First-principles data

## Tl2TiTeO6 in R3
rev-vdW-DF2 results
net spin moment: 0.00 μB/atom

## Ru₂Y in Fd-3m
r2SCAN results
mean atomic volume: 17.6 Å³/atom

## BaRb₃H₅ in P6₃/mmc
LDA results
computed band gap: 2.29 eV

## TaTiGaO₆ in P4₂nm
PBE+D3 results
mean atomic volume: 10.8 Å³/atom

## La on 3-plane MgS on InP(110)
PBE results
n-type Schottky barrier height: 0.0374 eV
interfacial work of separation: 1.05 J m⁻²

## Sn₂GaRh₂ in P-3m1
r2SCAN results
mass per unit volume: 9.43 g/cm3
signed distance to the hull of all other phases (positive above): 40 meV/atom
crystal binding energy relative to isolated atoms: 4.51 eV/atom
DOS at the Fermi level: 0.23 per eV per atom

## ThSF2 in Cmcm
r2SCAN results
mass per unit volume: 7.54 g/cm3
signed distance to the hull of all other phases (positive above): 31 meV/atom
crystal binding energy relative to isolated atoms: 6.30 eV/atom

## SnY₂(10-12) surface in P6₃/mmc
r2SCAN results
work function: 3.34 eV